First-principles data

defect chalcopyrite HgGa2Se4 [I-4] by HSE06+D3(BJ)-ATM -> calculated widest band gap in the vicinity of the Fermi level 1.858 eV, calculated E_LUMO − E_HOMO 1.858 eV [measured: band gap 1.95 eV (single crystal, photoelectric measurements)]
Mo₄Ta [I4/m, No. 87], Zr_{Ta}, 1 out of 5 by MACE-MPA-0 (machine-learned potential) -> substitution energy 0.46 eV